Compound; Symmetry; Method; Remark; Result
Sr3MoO6; P21/c; r2SCAN; -; "shear modulus of elasticity 53 GPa; Young modulus 136 GPa"
Sc9Ti3N13; R3; HSE06; -; theoretical band gap 1.4 eV
ZnAl2SiN4(102) surface; I-42m; r2SCAN; -; E_vac − E_VBM 5.4 eV
Ba2CaSnTe4; R-3m; r2SCAN; -; "mass density 5.13 g/cm3; energy relative to competing phases 49 meV per atom; E_coh 3.87 eV/atom"
ordered Sc0.2Ga0.8N; Cmc21; r2SCAN; -; mean atomic volume 12 A^3/atom
CdBe7Ge8N16; P1; r2SCANh; -; "mass density 5.29 g/cm3; energy relative to competing phases 56 meV per atom"
Ba4TiN4(10-1) surface; P-1; r2SCAN; -; E_surf 0.4 J m-2
Li2HfGe2; I4/mmm; PBEsol; -; net magnetic moment μ 0.0 μB per atom
La2OsO5; I4/m; PBEsol; -; mean atomic volume 15 A^3/atom
AsS3(0001) surface; P321; r2SCAN+rVV10; -; E_vac − E_VBM 5.8 eV
monoclinic tungsten dioxide; -; r2SCAN+U; -; "shear modulus of elasticity 105 GPa; Young modulus 275 GPa"
AuTi2(PO4)3; R-3c; HSE06; -; formation energy per atom -2.4 eV/atom
Rb2Zn2HfS5; Cmcm; HSE06; -; theoretical band gap 1.8 eV
Ti8Si16O47S; P1; r2SCANh; -; mean atomic volume 12 A^3/atom
ordered In0.875Al0.125As; C2; HSE06; -; theoretical band gap 0.7 eV
Ni4O3; Pm-3m; RPBE; on (100); "RPBE potential of zero charge U_PZC -0.90 V; electrochemical double layer capacitance per unit area at the RPBE level 13.1 μF/cm²"